Simulation summary

Zn2AlNO2 [Cmc21], Cu substituting for Zn, 1 in 12 | DFT (r2SCAN) | net spin magnetic moment per cell: 1 μ_B | largest on-site spin moment: 0.583 μ_B
In$_{7}$AlP$_{7}$As [Pm], neutral phosphorus monovacancy (V$_\text{P}$) (site 2 of 7), 32-atom cell | DFT (r2SCAN) (remark: doubtful) | net spin magnetic moment per cell: 0.444 μ_B | largest on-site spin moment: 0.045 μ_B